Computed values

* (101) surface of α-cristobalite SiO2 with a single-silanol density of 4.9 nm⁻², etch step (*O)3SiF + HF(g) + H2O(g) → (*O)2SiF2 + *OH + H2O(g) (HF breaking the Si-O back bond, with H2O as the proton's relay; biaxially strained by +2%), cell area 1.70 nm²: r2SCAN+rVV10 (remark: not checked against measurements; a better way to the gas may need less) desorption energy of the gaseous product 0.58 eV